First-principles data

Calculations on a sheet of As2Se3 (+1.6% uniaxial strain along a shortest lattice vector) with DFT (PBEsol) yield an ionization potential of 5.27 eV. With HSE06 hybrid DFT, we obtain for a free-standing 2D crystal of AgCrP2Se6 (in-plane uniaxial ε = +1.2%, ⊥ shortest lattice translation) an ionization potential of 6.08 eV. Calculations on a free-standing 2D crystal of CrMoO6 with DFT (PBEsol) (remark: doubtful) yield an ionization potential of 8.64 eV. Calculations on a free-standing 2D crystal of ordered GeSe0.5Te0.5 (+1% equibiaxial in-plane strain) with r2SCAN meta-GGA yield an ionization potential of 4.46 eV. With HSE06 hybrid DFT, we obtain for a sheet of Hf3TiSe8 (+1% uniaxial strain in its plane, at right angles to a shortest lattice vector, other dimensions held) an ionization potential of 5.98 eV. With SCAN, we obtain for a free-standing 2D crystal of Sb2Te3 an ionization potential of 5.07 eV. With r2SCAN meta-GGA, we obtain for a free-standing 2D crystal of GeBi2S4 (remark: doubtful) an ionization potential of 6.28 eV. Calculations on a free-standing 2D crystal of ZnBi2S4 with HSEsol yield an ionization potential of 6.50 eV. Calculations on a free-standing 2D crystal of ordered W0.5Mo0.5O3 (+1.5% equibiaxial in-plane strain) with revTPSS (remark: doubtful) yield an ionization potential of 8.26 eV. With HSE06@PBE, we obtain for a free-standing 2D crystal of MoSeTe (remark: doubtful) an ionization potential of 5.62 eV. Calculations on a sheet of LiO4Br with DFT-LDA yield an ionization potential of 8.38 eV. Calculations on a sheet of In3GaS4 with DFT (PBE) (remark: doubtful) yield an ionization potential of 6.37 eV. With r2SCAN meta-GGA, we obtain for a free-standing 2D crystal of PtPdS4 (-3% equibiaxial in-plane strain) an ionization potential of 6.46 eV. Calculations on a free-standing 2D crystal of LiInCl4 with r2SCAN meta-GGA yield an ionization potential of 8.43 eV. Calculations on a sheet of GeSe (-2% uniaxial strain in its plane, at right angles to a shortest lattice vector) with HSE06 hybrid DFT yield an ionization potential of 4.40 eV. With DFT (PBE), we obtain for a free-standing 2D crystal of Bi3SbS6 (remark: doubtful) an ionization potential of 6.13 eV.